DFT results

rhombohedral Sn₅SiC₂ [R3m, #160]
functional: DFT-r2SCAN
remark: without LO-TO splitting
highest zone-center phonon frequency: 582 cm-1

trigonal GeSi₂ [P3m1, #156], -1.2% uniaxial strain along [0001]
functional: PBEsol on HSE06 bands + SOC
remark: doubtful
electron mobility at 300 K (mean over directions): 974.2 cm²/(V s)
electron mobility at 300 K (along the stress): 795.5 cm²/(V s)
electron mobility at 300 K (across the stress, on average): 1064 cm²/(V s)
hole mobility at 300 K (mean over directions): 2274 cm²/(V s)
hole mobility at 300 K (across the stress, on average): 907.2 cm²/(V s)

tetragonal NbAs [I4₁md, #109], +5.4% shear strain between [100] and [001]
functional: rev-vdW-DF2
lowest optical phonon at the zone centre (negative if imaginary): 144.5 cm⁻¹

tetragonal Ba₂Sr₇CaMg₂ [I4mm, #107]
functional: MACE-MPA-0 (machine-learned potential)
formation energy: -0.01 eV/atom

hexagonal NbVRuC [P6̄m2, #187]
functional: SCAN+rVV10
formation energy: -0.40 eV/atom

cubic ScHfRuCo [F4̄3m, #216]
functional: SOGGA
theoretical band gap: 0.00 eV

chalcopyrite CuAlTe₂, -2.4% biaxial strain in the (001) plane
functional: DFT-HSE06
theoretical smallest direct gap: 2.282 eV
energy relative to the unstrained cell: 7.279 meV/atom
mean in-plane stress, positive in tension: -1.796 GPa
measured: unstrained CuAlTe2 (I-42d): band gap = 2.06 eV

cubic SrCaAuAs [F4̄3m, #216]
functional: DFT-PBEsol
Poisson's ratio (Hill average): 0.268
longitudinal speed of sound in a polycrystal: 3.678 km/s
transverse speed of sound in a polycrystal: 2.072 km/s
elastic Debye temperature: 235.8 K

cubic HfCo₂Ga [Fm3̄m, #225]
functional: TPSS
formation energy: -0.54 eV/atom

trigonal InAl₂SbAs₂ [P3m1, #156]
functional: DFT-HSE06
remark: doubtful: it includes the strain energy of another functional's geometry
formation energy: -0.40 eV/atom

rhombohedral Ta₂V₃Mn [R3̄m, #166]
functional: AM05
remark: doubtful: it includes the strain energy of another functional's geometry
formation energy: -0.24 eV/atom

V2WTa2 [R-3m], on the lattice of V2WMo2
functional: DFT-r2SCAN
resistivity from phonons at 300 K (in the basal plane): 16.71 μΩ cm
resistivity from phonons at 300 K (along c): 15.97 μΩ cm
electron-phonon coupling constant λ: 0.818
electrons' mean free path at 300 K: 3.492 nm

cubic NbMo₃ [Fm3̄m, #225]
functional: r²SCAN+SOC
theoretical band gap: 0.00 eV

hexagonal PbTe [P6₃/mmc, #194], +2.4% biaxial strain in the (11-20) plane
functional: GFN1-xTB (tight binding)
lowest optical phonon at the zone centre (negative if imaginary): 26.41 cm⁻¹

tetragonal RhSn₂ [I4/mcm, #140], +1% biaxial strain in the (110) plane
functional: DFT-r2SCAN
lowest optical phonon at the zone centre (negative if imaginary): 89.17 cm⁻¹

MgYAuGa [F-43m], +2% uniaxial strain along [110], other dimensions held
functional: TM
mean Fermi velocity: 8.147 10⁵ m/s